Calculated properties

Task: estimate the MACE-MPA-0 (machine-learned potential) result for a (11-20) slab of SnInCu6 (space group P-6m2) (film 8.1 angstroms in thickness).
Answer: specific surface energy 0.9 J m⁻²

Q: What does r2SCAN+SOC give for a (001) slab of Au4Nb (space group I4/mmm) (film 10.2 angstroms in thickness) (remark: doubtful: it includes the strain energy of another functional's geometry)?
A: The specific surface energy is 1.0 J m⁻².